LAK on r²SCAN geometries predicts that an O atom (bonded to 3 In and 1 Ga; 2.98 Å from the defect) at an O vacancy holding one H (charge -1; as H on metal; the missing O was bonded to 3 In and 1 Zn; nearest metals In at 1.8 Å, In at 2.2 Å, Zn at 2.2 Å, In at 2.3 Å and Zn at 3.7 Å) in amorphous multicomponent oxide with In, Ga and Zn cations in a mole ratio of 2:1:2 (remark: such values missed their lab check; a learned potential made the glass; it may ionize in a larger cell; metals trap two of the electrons, and in HSE06 such forms are almost never as stable as charge +1) has a C_Q(¹⁷O) of -4.02 MHz.

LAK on r²SCAN geometries gives an O atom (bonded to 1 In, 1 Ga and 2 Zn; 3.21 Å from the defect) at an O vacancy holding one H (charge +1; as H on metal; the missing O was bonded to 1 In, 1 Ga and 1 Zn; nearest metals Ga at 1.9 Å, Zn at 1.9 Å, In at 2.2 Å, Ga at 3.5 Å and Ga at 3.5 Å) in amorphous InGaZnO4 (cooled at 3 K/ps) (remark: such values missed their lab check; a learned potential made the glass) a C_Q(¹⁷O) of 2.45 MHz.